First-principles data

one HF molecule on free-standing monolayer h-BN with a triangular nine-atom hole (six B and three N) whose 9 rim atoms each carry one H was studied in HSE06-D3(BJ) on r2SCAN+rVV10 geometries (remark: r2SCAN+rVV10 missed its lab check on the few such cases measured; a lower path may be missing; partly strain, at r2SCAN+rVV10's lattice constant), where its barrier to pass through the sheet from its deepest physisorption well equals 0.38 eV and its maximum energy along the penetration path relative to the in-pore well equals 0.38 eV.